First-principles data

Task: estimate the HSE06 on r2SCAN+rVV10 geometries result for zinc blende ZnS doped with 33.3% Mg on the cation sites (stress-free, Zn$_{32}$Mg$_{16}$S$_{48}$ SQS supercell, one configuration) (remark: this method missed its lab check).
Answer: calculated E$_{gap}$ (counting any defect levels) 3.7 eV